First-principles data

V3Mo(PO4)6 in No. 1 by hybrid DFT (HSE06) → high-frequency dielectric constant ε∞ 4.96, refractive index 2.23, birefringence 0.138, normal-incidence reflectivity from ε∞ 0.144, electronic polarizability volume 59.4 Å³ per formula unit
SrZnNi(PO4)2 in No. 2 by hybrid DFT (HSE06) → high-frequency dielectric constant ε∞ 2.91, refractive index 1.71, birefringence 0.049, normal-incidence reflectivity from ε∞ 0.068, electronic polarizability volume 14.2 Å³ per formula unit
YBr3 in R-3 by r²SCAN and r²SCAN+rVV10 → high-frequency dielectric constant ε∞ 3.31, ε_ion 2.59, refractive index 1.82, birefringence 0.091, normal-incidence reflectivity from ε∞ 0.085, electronic polarizability volume 14.2 Å³ per formula unit
BaAg2GeS4 in No. 121 by hybrid DFT (HSE06) → high-frequency dielectric constant ε∞ 5.59, refractive index 2.37, birefringence 0.189, normal-incidence reflectivity from ε∞ 0.165, electronic polarizability volume 27.4 Å³ per formula unit
GaAlP2 in R3m by DFT (r2SCAN) → high-frequency dielectric constant ε∞ 8.34, ε_ion 2.12, refractive index 2.89, birefringence 0.013, normal-incidence reflectivity from ε∞ 0.236, electronic polarizability volume 13.8 Å³ per formula unit
CaNiO3 in No. 194 by hybrid DFT (HSE06) → high-frequency dielectric constant ε∞ 5.62, refractive index 2.37, birefringence 0.763, normal-incidence reflectivity from ε∞ 0.165, electronic polarizability volume 7.89 Å³ per formula unit
cubic perovskite lanthanum chromite by hybrid DFT (HSE06) → high-frequency dielectric constant ε∞ 5.16, refractive index 2.27, birefringence 0.000, normal-incidence reflectivity from ε∞ 0.151, electronic polarizability volume 8.07 Å³ per formula unit
CdZnTe2 in No. 156 by r²SCAN and r²SCAN+rVV10 → high-frequency dielectric constant ε∞ 7.53, ε_ion 2.70, refractive index 2.74, birefringence 0.045, normal-incidence reflectivity from ε∞ 0.217, electronic polarizability volume 20.5 Å³ per formula unit
Hf7TiO16 in P-1 by hybrid DFT (HSE06) → high-frequency dielectric constant ε∞ 4.47, refractive index 2.11, birefringence 0.079, normal-incidence reflectivity from ε∞ 0.128, electronic polarizability volume 34.8 Å³ per formula unit
Ba4FeTaO8 in No. 65 by hybrid DFT (HSE06) → high-frequency dielectric constant ε∞ 4.19, refractive index 2.05, birefringence 0.016, normal-incidence reflectivity from ε∞ 0.118, electronic polarizability volume 27.3 Å³ per formula unit
Na2UTe2O10 in C2/m by hybrid DFT (HSE06) → high-frequency dielectric constant ε∞ 3.29, refractive index 1.81, birefringence 0.196, normal-incidence reflectivity from ε∞ 0.084, electronic polarizability volume 21.6 Å³ per formula unit
SrIr2O6 in P-31m by r²SCAN and PBEsol+U → high-frequency dielectric constant ε∞ 17.8, ε_ion 4.75, refractive index 4.22, birefringence 2.446, normal-incidence reflectivity from ε∞ 0.380, electronic polarizability volume 25.6 Å³ per formula unit